Relaxed structures from a DFT study of interstitial H at the As core of the perfect 60° dislocation in GaAs (F-43m)

They can include metastable forms and reference structures, such as a clean host or a free molecule. Learned potentials proposed many of the starting structures, and made any amorphous part.

The defect in the dipole's cell (As288Ga288H, net moment 1 μB), relaxed in r2SCAN:
577
Lattice="18.9511 -19.7375 -0.8986 22.6495 19.7375 0.508 0 0 16.0337" pbc="T T T"
As 24.824 -0.432 -0.235
As 23.022 -3.71 0.008
Ga 18.347 -2.879 0.005
Ga 25.328 -2.869 0.006
Ga 23.186 -6.173 0.138
As 16.112 -3.756 0.104
As 20.641 -16.863 0.213
Ga 23.013 -16.021 0.206
As 23.185 -13.557 0.234
Ga 25.546 -12.758 0.242
As 25.605 -10.271 0.224
Ga 20.929 -9.456 0.223
As 20.88 -6.995 0.165
As 27.961 -6.916 0.198
Ga 16.275 -6.201 0.236
As 30.346 -3.435 0.179
Ga 16.121 -16.039 0.271
As 16.276 -13.585 0.331
Ga 18.578 -12.747 0.269
As 18.627 -10.291 0.271
Ga 27.95 -9.431 0.258
Ga 30.304 -5.986 0.27
As 11.292 -0.64 0.307
Ga 14.07 -9.485 0.394
As 14.017 -7.06 0.401
As 11.786 -10.29 0.521
Ga 11.671 -3.056 0.459
Ga 32.883 -2.739 0.494
Ga 9.482 -6.362 0.636
As 7.169 -7.042 0.738
As 40.432 -0.439 0.666
As 33.515 -0.319 0.729
Ga 35.921 0.44 0.687
As 9.479 -3.971 0.773
As 36.463 2.865 0.84
Ga 5.181 -2.85 0.891
Ga 32.136 3.966 1.012
Ga 34.443 7.039 0.967
As 5.728 -0.43 1.091
Ga 1.198 0.44 1.053
Ga 8.144 0.362 1.133
As 8.802 2.777 1.129
As 32.13 6.357 1.068
As 29.899 3.114 1.159
Ga 11.304 3.578 1.172
As 11.289 6.081 1.194
Ga 29.818 10.284 1.173
Ga 13.648 6.935 1.308
Ga 27.563 7.08 1.251
As 13.658 9.451 1.265
As 27.525 9.501 1.267
Ga 16.004 10.272 1.344
Ga 25.335 13.591 1.349
As 16.249 2.846 1.425
Ga 25.45 3.741 1.41
As 18.403 6.15 1.4
As 25.315 6.188 1.355
Ga 20.712 6.981 1.402
As 20.671 9.441 1.376
Ga 22.976 10.28 1.355
As 23.032 12.737 1.385
As 16.068 12.758 1.352
Ga 18.427 13.555 1.398
As 25.513 16.044 1.43
As 14.429 -0.54 1.505
As 23.212 2.859 1.499
Ga 18.561 3.689 1.48
As 18.628 16.018 1.46
Ga 20.999 16.862 1.472
As 21.367 -0.445 1.74
Ga 16.659 0.417 1.667
Ga 23.624 0.42 1.726
As 28.277 -0.357 1.769
As 19.528 -3.722 2.027
Ga 21.804 -2.885 1.984
Ga 30.279 0.892 2.043
As 26.61 -3.655 2.053
Ga 14.933 -2.928 2.08
Ga 28.957 -2.767 2.114
Ga 19.532 -16.026 2.225
Ga 22.035 -12.734 2.24
As 22.093 -10.27 2.228
Ga 24.423 -9.452 2.22
As 17.43 -7.026 2.234
As 24.392 -6.977 2.157
Ga 19.706 -6.178 2.162
Ga 26.719 -6.133 2.179
As 17.199 -16.886 2.262
As 19.708 -13.568 2.265
Ga 15.179 -12.737 2.35
As 29.115 -10.309 2.282
Ga 17.486 -9.472 2.281
As 31.48 -6.887 2.304
As 15.201 -10.301 2.381
Ga 12.879 -6.288 2.431
As 12.769 -3.869 2.435
Ga 10.639 -9.525 2.548
Ga 33.858 -6.123 2.452
As 34.023 -3.641 2.504
As 10.617 -7.123 2.612
Ga 36.457 -2.866 2.571
Ga 12.412 0.311 2.579
As 36.98 -0.435 2.68
Ga 39.356 0.417 2.679
Ga 6.071 -6.215 2.767
Ga 8.45 -3.117 2.828
Ga 32.573 0.721 2.774
As 6.151 -3.783 2.874
Ga 35.46 3.782 2.864
As 35.538 6.206 2.949
As 33.169 3.08 2.984
As 2.272 -0.416 3.051
Ga 4.642 0.443 3.084
As 12.543 2.741 3.149
As 5.191 2.87 3.107
Ga 7.625 3.64 3.13
Ga 30.994 7.114 3.096
As 8.998 -0.749 3.169
Ga 28.764 3.907 3.178
As 7.749 6.124 3.154
As 28.715 6.315 3.238
Ga 10.126 6.906 3.216
As 30.965 9.517 3.155
As 14.849 6.082 3.338
Ga 12.488 10.323 3.251
Ga 26.393 10.304 3.287
As 26.424 12.739 3.338
As 26.6 2.913 3.419
Ga 14.943 3.58 3.371
As 21.881 6.155 3.41
Ga 17.187 6.941 3.389
Ga 24.161 7.003 3.363
As 17.171 9.423 3.356
As 24.112 9.452 3.351
Ga 19.503 10.251 3.38
As 19.571 12.719 3.399
Ga 21.9 13.559 3.399
Ga 24.433 16.888 3.448
As 19.765 2.85 3.508
Ga 22.042 3.699 3.488
As 22.1 16.018 3.465
As 17.901 -0.462 3.701
Ga 20.166 0.405 3.7
Ga 27.049 0.495 3.722
As 24.824 -0.433 3.772
As 23.022 -3.71 4.016
Ga 18.348 -2.898 4.014
Ga 25.329 -2.869 4.014
Ga 23.186 -6.173 4.147
As 16.111 -3.771 4.106
As 20.64 -16.862 4.221
Ga 23.013 -16.022 4.218
As 23.184 -13.557 4.244
As 25.605 -10.272 4.234
Ga 20.929 -9.457 4.231
As 20.879 -6.996 4.173
As 27.96 -6.919 4.207
Ga 16.276 -6.214 4.236
As 30.345 -3.437 4.187
Ga 16.121 -16.039 4.28
As 16.275 -13.585 4.34
Ga 25.544 -12.759 4.256
Ga 18.578 -12.748 4.277
As 18.626 -10.293 4.279
Ga 27.951 -9.434 4.269
Ga 30.303 -5.988 4.278
Ga 14.071 -9.496 4.404
As 14.019 -7.073 4.415
Ga 11.657 -3.004 4.436
As 11.137 -0.61 4.373
As 11.785 -10.294 4.528
Ga 32.883 -2.74 4.502
H 14.084 -0.646 4.475
Ga 9.481 -6.373 4.647
As 7.167 -7.047 4.745
As 40.431 -0.44 4.675
As 33.514 -0.319 4.737
Ga 35.92 0.44 4.695
As 9.489 -3.985 4.783
As 36.462 2.865 4.848
Ga 5.16 -2.861 4.903
Ga 32.135 3.964 5.02
Ga 34.442 7.036 4.975
As 5.677 -0.439 5.102
Ga 8.073 0.345 5.12
Ga 1.197 0.44 5.062
As 8.775 2.744 5.141
As 32.129 6.355 5.076
As 29.898 3.112 5.167
Ga 11.294 3.422 5.203
As 11.302 5.983 5.227
Ga 29.816 10.28 5.182
Ga 13.638 6.909 5.32
Ga 27.562 7.077 5.259
As 13.654 9.432 5.272
As 27.523 9.498 5.275
As 16.232 2.805 5.438
Ga 25.45 3.74 5.418
As 18.396 6.139 5.407
As 25.314 6.186 5.363
Ga 20.707 6.973 5.408
As 20.666 9.434 5.384
Ga 15.999 10.262 5.351
Ga 22.971 10.275 5.363
As 23.026 12.732 5.394
As 16.065 12.751 5.359
Ga 18.425 13.551 5.406
Ga 25.328 13.585 5.359
As 25.498 16.038 5.44
As 23.212 2.858 5.507
Ga 18.544 3.675 5.48
As 18.626 16.015 5.468
Ga 20.998 16.86 5.48
Ga 16.793 0.392 5.696
Ga 23.623 0.418 5.732
As 21.366 -0.444 5.751
As 28.278 -0.358 5.776
As 14.649 -0.71 5.88
As 19.533 -3.726 6.037
Ga 21.808 -2.883 5.992
As 26.61 -3.656 6.061
Ga 28.957 -2.768 6.122
Ga 30.279 0.891 6.052
Ga 19.532 -16.027 6.235
Ga 22.034 -12.735 6.249
As 22.092 -10.27 6.237
Ga 24.422 -9.452 6.228
As 17.428 -7.026 6.245
As 24.392 -6.977 6.166
Ga 19.706 -6.182 6.172
Ga 26.719 -6.134 6.186
Ga 15.01 -3.109 6.186
As 17.199 -16.886 6.271
As 19.707 -13.569 6.274
As 29.117 -10.323 6.286
Ga 17.486 -9.472 6.289
As 31.479 -6.892 6.311
Ga 15.179 -12.738 6.36
As 15.2 -10.303 6.394
Ga 12.863 -6.286 6.43
As 12.758 -3.871 6.416
Ga 33.857 -6.125 6.459
As 34.023 -3.643 6.512
Ga 10.636 -9.535 6.558
As 10.61 -7.137 6.624
Ga 36.457 -2.867 6.579
As 36.98 -0.436 6.689
Ga 39.356 0.417 6.688
Ga 6.072 -6.212 6.774
Ga 8.454 -3.101 6.822
Ga 32.573 0.721 6.783
As 6.155 -3.78 6.878
Ga 35.459 3.782 6.873
As 33.169 3.08 6.992
As 35.537 6.207 6.958
As 9.026 -0.732 7.124
As 2.262 -0.416 7.066
Ga 4.629 0.442 7.107
As 5.189 2.866 7.12
Ga 30.992 7.11 7.104
Ga 7.628 3.628 7.151
Ga 28.763 3.904 7.187
As 7.751 6.115 7.163
As 28.714 6.312 7.247
Ga 10.132 6.885 7.217
As 30.962 9.512 7.163
As 12.656 2.712 7.251
As 14.874 6.11 7.346
Ga 12.487 10.316 7.256
Ga 26.392 10.304 7.295
As 26.424 12.74 7.345
As 26.599 2.911 7.428
Ga 14.989 3.625 7.407
As 21.881 6.156 7.417
Ga 17.203 6.958 7.399
Ga 24.161 7.004 7.37
As 17.178 9.435 7.364
As 24.112 9.453 7.359
Ga 19.508 10.257 7.388
As 19.572 12.723 7.408
Ga 21.9 13.56 7.408
Ga 13.084 0.264 7.464
As 19.764 2.851 7.515
Ga 22.04 3.701 7.493
As 22.097 16.019 7.475
Ga 24.429 16.887 7.46
Ga 20.195 0.411 7.732
Ga 27.05 0.494 7.729
As 17.943 -0.452 7.757
As 24.825 -0.432 7.78
As 23.023 -3.71 8.025
Ga 18.37 -2.892 8.027
Ga 25.329 -2.869 8.022
As 20.64 -16.862 8.232
Ga 23.013 -16.022 8.228
As 25.605 -10.273 8.24
Ga 20.928 -9.457 8.24
As 20.88 -6.997 8.183
As 27.96 -6.921 8.212
Ga 23.186 -6.173 8.155
As 16.159 -3.824 8.19
As 30.345 -3.437 8.194
Ga 16.12 -16.04 8.289
As 16.274 -13.585 8.35
As 23.184 -13.558 8.252
Ga 25.546 -12.761 8.263
Ga 18.577 -12.747 8.286
As 18.625 -10.292 8.289
Ga 27.952 -9.439 8.272
Ga 16.291 -6.255 8.275
Ga 30.303 -5.989 8.284
Ga 14.067 -9.489 8.412
As 14.014 -7.066 8.418
Ga 11.652 -3.041 8.442
As 11.116 -0.669 8.418
As 11.783 -10.294 8.54
Ga 32.883 -2.74 8.51
Ga 9.472 -6.376 8.655
As 40.43 -0.439 8.686
As 33.514 -0.319 8.745
Ga 35.921 0.44 8.703
As 7.16 -7.052 8.754
As 9.473 -3.992 8.78
Ga 5.168 -2.858 8.908
As 36.462 2.865 8.857
Ga 32.135 3.964 9.029
Ga 34.441 7.036 8.986
As 5.703 -0.44 9.104
Ga 8.119 0.337 9.108
Ga 1.194 0.441 9.077
As 8.812 2.745 9.147
As 32.128 6.355 9.085
As 29.897 3.113 9.176
Ga 11.346 3.453 9.24
As 11.311 6.001 9.24
Ga 29.813 10.277 9.191
Ga 13.649 6.92 9.328
Ga 27.561 7.076 9.267
As 13.658 9.44 9.281
As 27.521 9.496 9.284
Ga 25.449 3.741 9.425
As 18.405 6.148 9.416
As 25.313 6.187 9.371
Ga 20.712 6.98 9.417
As 20.67 9.44 9.393
Ga 16.003 10.268 9.36
Ga 22.975 10.279 9.372
As 23.029 12.735 9.402
As 16.067 12.755 9.368
Ga 18.426 13.553 9.415
Ga 25.332 13.587 9.366
As 25.504 16.039 9.447
As 14.448 -0.549 9.545
As 16.254 2.832 9.459
As 23.212 2.859 9.514
Ga 18.56 3.684 9.495
As 18.627 16.017 9.477
Ga 20.998 16.861 9.491
Ga 16.678 0.39 9.686
Ga 23.638 0.422 9.748
As 21.388 -0.444 9.769
As 28.275 -0.358 9.786
Ga 21.815 -2.885 10.006
As 19.54 -3.723 10.054
As 26.609 -3.654 10.068
Ga 14.936 -2.935 10.114
Ga 28.957 -2.766 10.13
Ga 30.278 0.892 10.06
Ga 19.53 -16.026 10.243
As 22.092 -10.269 10.246
Ga 24.422 -9.451 10.235
As 24.392 -6.976 10.174
Ga 19.71 -6.179 10.183
Ga 26.718 -6.131 10.191
As 17.198 -16.886 10.28
As 19.707 -13.568 10.283
Ga 22.033 -12.734 10.257
As 29.118 -10.314 10.294
Ga 17.49 -9.484 10.308
As 17.44 -7.043 10.274
As 31.48 -6.887 10.319
Ga 15.177 -12.735 10.369
As 15.199 -10.299 10.402
Ga 12.874 -6.274 10.442
As 12.755 -3.858 10.431
Ga 33.858 -6.122 10.467
As 34.023 -3.64 10.52
Ga 10.638 -9.523 10.567
As 10.615 -7.122 10.631
Ga 36.457 -2.865 10.588
As 36.979 -0.435 10.698
Ga 39.355 0.417 10.699
Ga 6.075 -6.207 10.782
Ga 8.464 -3.09 10.827
Ga 32.572 0.721 10.791
As 6.163 -3.774 10.885
Ga 35.459 3.782 10.882
As 33.168 3.08 11.001
As 35.537 6.206 10.968
As 9.049 -0.721 11.142
As 2.276 -0.415 11.073
Ga 4.651 0.441 11.108
As 5.199 2.867 11.125
Ga 7.642 3.627 11.148
Ga 30.994 7.114 11.113
Ga 28.763 3.907 11.196
As 7.755 6.116 11.169
Ga 10.134 6.897 11.225
As 30.964 9.517 11.172
As 12.666 2.712 11.28
As 28.715 6.315 11.256
Ga 12.488 10.324 11.263
Ga 26.395 10.307 11.304
Ga 13.136 0.247 11.411
As 26.599 2.913 11.437
Ga 14.988 3.64 11.416
As 14.878 6.123 11.357
As 21.884 6.159 11.426
Ga 17.208 6.966 11.406
Ga 24.164 7.006 11.379
As 17.182 9.441 11.373
As 24.115 9.456 11.368
Ga 19.512 10.262 11.397
As 19.576 12.727 11.416
As 26.428 12.743 11.354
Ga 21.904 13.563 11.417
As 19.77 2.856 11.526
Ga 22.045 3.703 11.503
As 22.104 16.021 11.484
Ga 24.437 16.889 11.469
As 17.918 -0.449 11.726
Ga 20.175 0.412 11.721
Ga 27.052 0.496 11.743
As 24.828 -0.432 11.796
As 23.027 -3.71 12.038
Ga 18.347 -2.883 12.029
Ga 25.332 -2.869 12.033
As 16.111 -3.76 12.129
As 20.641 -16.861 12.237
Ga 23.015 -16.023 12.231
As 25.605 -10.271 12.246
As 20.882 -6.995 12.195
As 27.959 -6.911 12.218
Ga 23.188 -6.173 12.165
As 30.345 -3.435 12.203
Ga 16.12 -16.039 12.297
As 23.184 -13.557 12.258
Ga 18.579 -12.75 12.298
Ga 25.544 -12.76 12.266
As 18.629 -10.297 12.305
Ga 20.93 -9.456 12.25
Ga 27.948 -9.423 12.273
Ga 16.274 -6.204 12.262
Ga 30.304 -5.985 12.293
As 16.275 -13.584 12.358
Ga 14.069 -9.484 12.422
As 14.015 -7.058 12.43
As 11.15 -0.638 12.423
As 11.785 -10.29 12.547
Ga 11.65 -3.014 12.451
Ga 32.883 -2.739 12.519
Ga 9.476 -6.364 12.664
As 40.435 -0.438 12.693
Ga 35.919 0.44 12.713
As 7.165 -7.045 12.762
As 9.479 -3.977 12.791
As 33.513 -0.318 12.754
Ga 5.178 -2.852 12.916
As 36.462 2.865 12.866
Ga 32.135 3.966 13.038
Ga 34.442 7.04 12.993
As 5.72 -0.436 13.115
Ga 1.203 0.44 13.082
Ga 8.143 0.353 13.122
As 32.129 6.357 13.093
As 8.818 2.76 13.157
As 29.898 3.114 13.185
Ga 11.352 3.468 13.243
As 11.311 6.016 13.247
Ga 29.815 10.282 13.199
Ga 13.648 6.935 13.334
Ga 27.562 7.079 13.277
As 13.659 9.451 13.288
As 27.523 9.5 13.293
Ga 25.45 3.741 13.436
As 18.408 6.153 13.424
As 25.314 6.188 13.38
Ga 20.716 6.983 13.426
As 20.673 9.443 13.401
Ga 16.006 10.273 13.368
Ga 22.977 10.281 13.38
As 23.033 12.738 13.412
As 16.068 12.759 13.376
Ga 18.428 13.556 13.423
Ga 25.336 13.591 13.376
As 14.486 -0.556 13.486
As 16.257 2.836 13.464
As 23.212 2.86 13.524
Ga 18.56 3.69 13.503
As 18.629 16.019 13.485
As 25.513 16.042 13.458
Ga 21.001 16.863 13.498
Ga 16.702 0.392 13.675
As 21.361 -0.442 13.773
As 28.279 -0.357 13.796
Ga 23.62 0.42 13.755
Ga 21.803 -2.881 14.01
As 19.526 -3.718 14.055
As 26.612 -3.654 14.08
Ga 14.946 -2.931 14.115
Ga 28.959 -2.766 14.14
Ga 30.279 0.894 14.072
Ga 24.424 -9.451 14.243
As 24.394 -6.977 14.183
Ga 19.704 -6.174 14.19
Ga 26.721 -6.133 14.203
As 17.199 -16.886 14.287
Ga 19.533 -16.028 14.251
As 19.71 -13.571 14.292
Ga 22.036 -12.735 14.265
As 22.095 -10.27 14.254
As 29.112 -10.29 14.294
Ga 17.485 -9.466 14.309
As 17.426 -7.018 14.265
As 31.48 -6.883 14.328
Ga 15.179 -12.734 14.377
As 15.2 -10.298 14.409
As 12.756 -3.841 14.439
Ga 12.873 -6.262 14.452
Ga 33.859 -6.121 14.476
As 34.024 -3.639 14.529
Ga 10.64 -9.521 14.575
As 10.617 -7.119 14.638
Ga 36.457 -2.865 14.596
As 36.98 -0.435 14.706
Ga 39.356 0.417 14.705
Ga 6.085 -6.194 14.792
Ga 8.491 -3.065 14.841
Ga 32.574 0.722 14.801
As 6.184 -3.756 14.896
Ga 35.46 3.783 14.89
As 33.17 3.081 15.009
As 35.538 6.208 14.975
As 2.281 -0.414 15.081
Ga 4.656 0.442 15.114
As 5.194 2.87 15.131
Ga 30.995 7.116 15.122
As 9.07 -0.677 15.186
Ga 7.63 3.632 15.151
Ga 28.764 3.908 15.204
As 7.75 6.123 15.174
Ga 10.117 6.935 15.21
As 30.967 9.519 15.18
As 12.663 2.743 15.286
As 28.716 6.316 15.264
Ga 12.489 10.329 15.272
Ga 26.398 10.313 15.313
Ga 13.265 0.297 15.35
As 26.6 2.913 15.445
Ga 14.987 3.66 15.409
As 14.88 6.138 15.362
As 21.884 6.159 15.436
Ga 17.211 6.971 15.413
Ga 24.164 7.008 15.389
As 17.183 9.445 15.382
As 24.117 9.458 15.377
Ga 19.513 10.264 15.405
As 19.577 12.728 15.425
As 26.436 12.751 15.363
Ga 21.905 13.564 15.425
As 19.766 2.857 15.535
Ga 22.043 3.703 15.513
As 22.105 16.022 15.492
Ga 24.438 16.89 15.476
Ga 20.153 0.411 15.736
Ga 27.049 0.496 15.748
As 17.885 -0.446 15.751
